First-principles data

A vacancy–O defect pair (Vac_{Si}–O_{C}) in 3C-SiC [F-43m] (3C polytype, charge -1, spin 1/2, about Cs symmetry, nucleus: C with 4 Si at 1.88 to 1.91 Å, 2.94 Å from the atom with the most spin, mean of 2 alike) was studied in r2SCAN on HSE06 geometries (remark: in a test radical the isotropic part was over 25% off the all-electron value), where its isotropic ¹³C hyperfine coupling a equals 18.7 MHz and its axial ¹³C hyperfine coupling b (A∥ = a + 2b) equals 3.97 MHz.